Simulation summary

- [Si(C₂O₄)₃]²⁻ dianion in the aqueous phase, octahedral, singlet, ligand bound by 6 carboxyl O; ligand, in any protonation state: oxalate: ωB97M-V/SMD//B3LYP-D4 with no outer waters Wiberg bond order from Si to the ligand's carboxyl O 0.49